formula	system	method	result
the first intermediate in the aqueous cleavage of the Si-O bond of Si(OSiH3)(OH)F-OSiH3 (a cluster model of SiO2) by acid hydrolysis with H3O⁺	3 further explicit waters, etchant at 1 mol/L, associative path; at this point: adduct	ωB97M-V/SMD//B3LYP-D4	Wiberg bond index (WBI) for the Si-O bond to the departing group 0.70; central Si atomic charge (IAO) 1.93 e; IAO charge on the leaving O -1.02 e
second transition state in the aqueous cleavage of the Si-O bond of Si(OH)2(O⁻)-OSiH3 (a cluster model of SiO2 in an alkali) by HF	3 further explicit waters, etchant at 1 mol/L, associative path; at this point: Si-O breaks	ωB97M-V/SMD//B3LYP-D4	Wiberg bond index (WBI) for the Si-O bond to the departing group 0.21; central Si atomic charge (IAO) 1.94 e; IAO charge on the leaving O -1.04 e
first transition state in the aqueous cleavage of the Si-O bond of Si(OSiH3)3-OH (a cluster model of SiO2) by HF2⁻ with NH4⁺	3 further explicit waters, etchant at 1 mol/L, its parts already together, associative path; at this point: Si-F forms	ωB97M-V/SMD//B3LYP-D4	Wiberg bond index (WBI) for the Si-O bond to the departing group 0.73; central Si atomic charge (IAO) 1.90 e; IAO charge on the leaving O -0.87 e; Si-F WBO (bond being formed) 0.19
first transition state in the aqueous cleavage of the Si-O bond of Si(OH)3-OHf(OH)3 (a cluster model of a silicate of Hf) by H3PO4	3 further explicit waters, etchant at 1 mol/L, associative path; at this point: Si-O forms and H transfer	ωB97M-V/SMD//B3LYP-D4	Wiberg bond index (WBI) for the Si-O bond to the departing group 0.63; central Si atomic charge (IAO) 1.86 e; IAO charge on the leaving O -0.91 e; Si-O WBO (bond being formed) 0.47
second TS in the aqueous Si-O bond-breaking reaction between H₂SO₄ and the Si(OH)₃-OSiH₃ cluster model of SiO₂	3 further explicit waters, etchant at 1 mol/L, its parts already together, associative path; at this point: Si-O breaks	ωB97M-V/SMD//B3LYP-D4	Wiberg bond index (WBI) for the Si-O bond to the departing group 0.18; central Si atomic charge (IAO) 1.91 e; IAO charge on the leaving O -0.86 e
second intermediate in the aqueous cleavage of the Si-O bond of Si(CH=CH2)(OH)2-OSiH3 (a cluster model of a low-k film or a silane's monolayer) by water (helped by H3PO4)	3 further explicit waters, etchant at 1 mol/L, associative path; at this point: adduct	ωB97M-V/SMD//B3LYP-D4	Wiberg bond index (WBI) for the Si-O bond to the departing group 0.47; central Si atomic charge (IAO) 1.75 e; IAO charge on the leaving O -0.99 e
intermediate in the aqueous cleavage of the Si-O bond of Si(CH3)3-OSi(OH)3 (a cluster model of a silylated oxide or low-k film) by water (helped by ethylenediamine)	3 further explicit waters, etchant at 1 mol/L, associative path; at this point: adduct	ωB97M-V/SMD//B3LYP-D4	Wiberg bond index (WBI) for the Si-O bond to the departing group 0.39; central Si atomic charge (IAO) 1.50 e; IAO charge on the leaving O -1.03 e
fourth transition state in the aqueous cleavage of the Si-O bond of Si(OH)3-OSn(OH)3 (a cluster model of a silicate of Sn) by water (helped by H3PO4)	3 further explicit waters, etchant at 1 mol/L, associative path; at this point: Si-O breaks	ωB97M-V/SMD//B3LYP-D4	Wiberg bond index (WBI) for the Si-O bond to the departing group 0.23; central Si atomic charge (IAO) 1.90 e; IAO charge on the leaving O -0.86 e